Computed values

Calculations on Mo<sub>3</sub>SSe<sub>5</sub> (Cm, monoclinic) with PBE+D3(BJ) (remark: doubtful) yield an electron effective mass of 0.56 electron masses.